compound, system, theory, remark, result
CH3-functionalized a-SiO2 with 4.1 Si-CH3 sites per nm², "C atom (in C5H8O2; bonded to H and 2 C, and to C of the surface) of reacted acetylacetone (enol) (turned into C6H11O2 (with CH3 from the slab, on Si)), adsorbate coverage of 0.69 per nm²", r2SCAN ΔSCF on r2SCAN+rVV10 geometries, "its lab check passed, but had no case like this; one small patch, and a learned potential made the glass; other products may be lower", "EB(C 1s) (adsorbate-free surface E_vac = 0, calibrated to one experimental line) 289.57 eV"
"hydroxylated monoclinic HfO2(-111), with 2.3 terminal OH and 2.3 bridging OH per nm²", "C atom (in C2H5S; bonded to 2 H, C and S) of the adsorbed product of the step OH* + EtSH → SEt* + H2O, coverage 0.76 per nm²", HSE06 ΔSCF on r2SCAN+rVV10 geometries, "its lab check passed, but had no case like this; the product may have lower forms", "EB(C 1s) (adsorbate-free surface E_vac = 0, calibrated to one experimental line) 289.75 eV"
"Ru(0001)-p(2×2)-O (θ = 1/4, hcp sites)", "C atom (bonded to 3 H and Si; one of 3 alike) of intact adsorbed trimethyl(pyrrolidino)silane, adsorbate coverage of 0.99 per nm²", r2SCAN ΔSCF on r2SCAN+rVV10 geometries, "its lab check passed, but had no case like this; the hole is probably overscreened in this small cell; a charge-transfer final state, so the main line may lie higher", carbon 1s electron binding energy below the Fermi level after calibration against a single experimental peak 284.71 eV
hydroxylated α-Al2O3(0001) slab carrying 15.3 bridging OH groups per square nanometer of surface, "C atom (in C10H14IrO4; bonded to O and 2 C; C-O 1.25 Å, C-C 1.42 to 1.51 Å; one of 2 alike) of the adsorbed product of the step O-H* + Ir(acac)3 → O-Ir(acac)2* + Hacac, adsorbate coverage of 0.73 per nm²", r2SCAN ΔSCF on r2SCAN+rVV10 geometries, "its lab check passed, but had no case like this; the product may have lower forms", "EB(C 1s) (adsorbate-free surface E_vac = 0, calibrated to one experimental line) 290.48 eV"